Within DFT (PBEsol), Pd3Au2Al (Cmmm) is found to have a formation energy per atom of -0.47 eV atom⁻¹.
Within r²SCAN+SOC, Zr8C3N2 (C2/m) (remark: doubtful: it includes the strain energy of another functional's geometry) is found to have a formation energy per atom of -1.17 eV atom⁻¹.
Within DFT (PBEsol), Ag2SiSeTe2 (Cmc21) is found to have a formation energy per atom of -0.07 eV atom⁻¹.
In3SbS6 (P21/m) was studied in r²SCAN+SOC (remark: doubtful: it includes the strain energy of another functional's geometry), where its formation energy per atom equals -0.64 eV atom⁻¹.
Y6Zn3Si2Ge (C2/m) was studied in vdW-DF3-opt1, where its formation energy per atom equals -0.56 eV atom⁻¹.
Within vdW-DF, SrPdSi (P213) (remark: doubtful: it includes the strain energy of another functional's geometry) is found to have a formation energy per atom of -0.77 eV atom⁻¹.
Within PET-OMat-S (machine-learned potential), La4SbSe2S (Imma) is found to have a formation energy per atom of -1.83 eV atom⁻¹.
Within DFT (LDA), Sc8Au6InSn (C2/m) (remark: doubtful: it includes the strain energy of another functional's geometry) is found to have a formation energy per atom of -0.76 eV atom⁻¹.
Zr2Ta6Rh (Immm) was studied in hybrid DFT (HSE06), where its formation energy per atom equals -0.05 eV atom⁻¹.
ScMoB2 (Amm2) was studied in hybrid DFT (HSE06) (remark: doubtful: it includes the strain energy of another functional's geometry), where its formation energy per atom equals -0.65 eV atom⁻¹.
Within DFT (PBEsol), ordered Mg0.4Cd0.6Se0.3S0.1Te0.6 (C2) is found to have a formation energy per atom of -0.62 eV atom⁻¹.
Within DFT (LDA), ordered Mg0.25Zn0.75Se0.75Te0.25 (R3m) (remark: doubtful: it includes the strain energy of another functional's geometry) is found to have a formation energy per atom of -0.70 eV atom⁻¹.
Within PET-MAD-S 1.6+D3(BJ) (machine-learned potential), a sheet of InSbSe3 (Cmc21) (1 layer) is found to have a formation energy per atom of -0.42 eV atom⁻¹.
TiTa4W5 (P4/mmm) was studied in vdW-DF-cx (remark: doubtful: it includes the strain energy of another functional's geometry), where its formation energy per atom equals -0.07 eV atom⁻¹.
Ba2HfNbO6 (Fm-3m) was studied in hybrid DFT (HSE06) (remark: doubtful: it includes the strain energy of another functional's geometry), where its formation energy per atom equals -3.22 eV atom⁻¹.
MgCu4Bi (F-43m) was studied in PBEsol+D3(BJ) (remark: doubtful: it includes the strain energy of another functional's geometry), where its formation energy per atom equals -0.04 eV atom⁻¹.